Computed values

With ωB97M-V//ωB97X-D3(BJ), we obtain for gaseous CrO2(NMe2)2 (name: bis(dimethylamido)dioxochromium) (remark: spin-contaminated) a proportion of N 2p character in the vertically ionised molecular orbital of 72 %, a proportion of H 1s character in the vertically ionised molecular orbital of 16 %, a proportion of O 2p character in the vertically ionised molecular orbital of 7 % and a root-mean-square radius of the orbital emptied on vertical ionisation of 2.1 angstrom.

Calculations on gaseous Hf(CF3)(NMe2)3 (name: tris(dimethylamido)(trifluoromethyl)hafnium) with ωB97M-V//ωB97X-D3(BJ) yield a proportion of N 2p character in the vertically ionised molecular orbital of 68 %, a proportion of H 1s character in the vertically ionised molecular orbital of 18 %, a proportion of Hf 5d character in the vertically ionised molecular orbital of 8 % and a root-mean-square radius of the orbital emptied on vertical ionisation of 1.6 angstrom.

With ωB97M-V//ωB97X-D3(BJ), we obtain for gaseous As(NHMe)3 (name: tris(methylamino)arsine) a proportion of N 2p character in the vertically ionised molecular orbital of 60 %, a proportion of As 4p character in the vertically ionised molecular orbital of 18 %, a proportion of H 1s character in the vertically ionised molecular orbital of 8 %, a proportion of As 4s character in the vertically ionised molecular orbital of 7 % and a root-mean-square radius of the orbital emptied on vertical ionisation of 1.9 angstrom.